{"compound": "B2 PdCu", "system": "+1% biaxial strain parallel to (001)", "method": "PBEsol", "average electron speed at the Fermi level [10⁵ m/s]": 3.654, "E(ε) − E(0) [meV per atom]": 0.822, "average in-plane stress (σxx + σyy)/2 (tensile > 0) [GPa]": 1.019}